Simulation summary

Task: estimate the HISS+SOC result for CsAgO2 in #15.
Answer: atomic volume 24.4 Å³/atom

Q: What does DFT (LDA) give for Mg2CdSc6Hg3 in Cmmm (remark: doubtful: it includes the strain energy of another functional's geometry)?
A: The E_f is -0.38 eV/atom.

Q: What does DFT (r2SCAN) give for FrRb3Br4 in #65 (remark: doubtful)?
A: The direction-averaged hole mass mh (harmonic mean) is 1.678 m_e.

Task: estimate the TM result for WMoIrRu in Pmmm.
Answer: calculated energy band gap 0.00 eV

Q: What does rVV10 give for LiMn3S4F2 in #164 (ε_[11-20] = -1%, uniaxial)?
A: The calculated energy band gap is 0.00 eV.

Q: What does DFT-PBEsol give for chalcopyrite ZnSiP2 (under 5 GPa pressure)?
A: The atomic volume is 17.8 Å³/atom.

Q: What does AM05 give for Zr4RuCu in #65?
A: The atomic volume is 18.6 Å³/atom.

Task: estimate the DFT-PBEsol result for K2AgIrCl6 in #164.
Answer: frequency of the lowest Γ-point optical mode (negative values denote imaginary frequencies) -29.22 1/cm